## Sc2InAlN4 in C2/m, no. 12, +2.4% uniaxial deformation along [100], cell otherwise fixed
DFT (PBEsol) results
remark: doubtful
effective mass of electrons: 0.61 mₑ

## InGa3P4 in R3m, +0.8% biaxial strain in the (11-20) plane
DFT (PBEsol) results
effective mass of electrons: 0.10 mₑ

## gamma-triphosphorus pentanitride in Imm2, no. 44
DFT (PBEsol) results
effective mass of electrons: 0.82 mₑ

## BaSrO2 in R-3m, no. 166, under biaxial strain of -4.5% in the (0001) plane
DFT (PBE) results
effective mass of electrons: 0.49 mₑ